Cd2HgZnS4 (space group Pm); HSE06; computed width of the largest electronic gap close to EF: 1.790 eV; computed HOMO-LUMO gap: 1.790 eV
Ag2As3Au2O8P (space group #6); HSE06+D3(BJ); computed VBM–CBM gap: 1.10 eV
Mg2Rh2Sr (space group #127); LDA; density of states within about 0.2 eV of the Fermi energy: 0.356 states/eV per atom
HMgN(110) (space group #40), slab thickness = 8.8 Å; HISS; ionization energy: 5.71 eV
AgGaV (space group #129); GAM; density of states within about 0.4 eV of the Fermi energy: 0.515 states/eV per atom
CuGe2La2Pd (space group #187), neutral Cu monovacancy, 24-atom cell, μi = μi(pure element); PBEsol; E_form: 1.08 eV
AuCu2GeTe4 (space group I-42m); LDA; density of states within about 0.4 eV of the Fermi energy: 0.428 states/eV per atom
Cd4Se5Sn(100) (space group #139), slab thickness = 8.1 Å; HISS; computed VBM–CBM gap: 1.91 eV
Mg2Ga (space group P63/mmc), (10-11) surface, 10.6 Å film; v2-sregTM; density of states within about 0.2 eV of the Fermi energy: 0.401 states/eV per atom
Co3Si4Zr2(110) (space group #64), slab thickness = 9.6 Å; HSE12; workfunction: 4.35 eV
SSb2Se2 (space group #160), 2D sheet, 3-layer slab; PET-OMat-S+D3(BJ) (machine-learned potential); energy of cleavage: 0.36 J m-2
FeSiTi (space group #189); HSE06; density of states within about 0.4 eV of the Fermi energy: 0.382 states/eV per atom; spin polarisation near the Fermi level: -32.23 %; maximum local spin moment: 2.563 μB